Simulation summary

According to DFT-PBE, trigonal Al$_{2}$AsSb (P3m1) (uniaxial strain ∥ [0001]: -1%) has a mean transverse strain of 0.191 %.
According to MACE-MPA-0 (machine-learned potential), rhombohedral Li$_{4}$Au$_{2}$InSn (R3m) has a lowest optical phonon at the zone centre (negative if imaginary) of 39.59 cm⁻¹.
According to DFT-PBEsol, rock-salt LiBr (P = 5 GPa) has a lattice constant a of 5.181 Å, a density of 4.147 g/cm³, a mean distance to the nearest neighbour of 2.591 Å, a shortest distance from Li to its first shell of neighbours of 2.591 Å, a longest distance from Li to its first shell of neighbours of 2.591 Å and a change in volume of -12.16 %. Experiment gives LiBr (rock-salt, Fm-3m) at ambient pressure a = 5.5 Å (powder X-ray diffraction) and a density of 3.46 g/cm³.
According to DFT-PBEsol, tetragonal La$_{2}$Bi (I4/mmm) (+1.5% isotropic strain within the (001) plane) has a strain normal to the (001) plane of -0.951 %.
According to PBE0, trigonal ZrSSe (P3m1) has a calculated smallest direct gap of 2.645 eV.
At the DFT-PBE level, orthorhombic NbTiO$_{4}$ (Cmmm) shows a lattice constant a of 6.683 Å, a lattice constant b of 6.822 Å, a lattice constant c of 2.987 Å, a density of 4.994 g/cm³ and a mean distance to the nearest neighbour of 2.005 Å.
According to DFT-PBEsol, orthorhombic Ta$_{3}$CN$_{2}$ (Amm2) has a longest distance from Ta to its first shell of neighbours of 2.175 Å.
According to DFT-PBE, orthorhombic GaAl$_{2}$Sb$_{3}$ (Imm2) (uniaxial strain ∥ [010]: +1%) has a hole mass (harmonic mean over directions) of 0.104 m_e, an energy relative to the unstrained cell of 0.696 meV/atom and a uniaxial stress, positive in tension of 0.746 GPa.
According to PET-OMAD-S (machine-learned potential), tetragonal Pt$_{6}$GaAs (P4/mmm) has a volume of 15.0 Å³/atom.
At the EAM (force field) level, trigonal TiTa (P3m1) (P = 3 GPa) shows a volume of 17.3 Å³/atom.
At the DFT-PBE level, cubic GeTiO$_{4}$ (F-43m) shows a shear modulus (Hill average) of 21.36 GPa, a Young's modulus (Hill average) of 59.71 GPa, an elastic constant C11 of 115.3 GPa, an elastic constant C12 of 88.07 GPa and an elastic constant C44 of 28.92 GPa.
At the PBE+D3(BJ) level, monoclinic Mo$_{2}$SSe$_{2}$Te (Cm) (uniaxial strain ∥ [001]: +1.2%) shows a hole mass (harmonic mean over directions) of 1.008 m_e, an energy relative to the unstrained cell of 1.442 meV/atom and a uniaxial stress, positive in tension of 2.002 GPa.
According to DFT-r2SCAN, an ultrathin sheet of TaPtS$_{3}$Se (under an in-plane biaxial strain of -2%) has a density of states within about 0.2 eV of the Fermi level of 0.574 states/eV per atom.
At the DFT-r2SCAN level, trigonal CdZnTe$_{2}$ (P3m1) shows a volume of 31.9 Å³/atom.
At the DFT-PBEsol level, tetragonal PbSc$_{2}$ZrO$_{6}$ (I-42m) shows an energy of formation of -2.89 eV/atom.
According to DFT-PBEsol, Ga2Al3NP4 (Cm) (-0.5% biaxial strain in the (100) plane) (remark: doubtful) has a hole mass (harmonic mean over directions) of 0.308 m_e.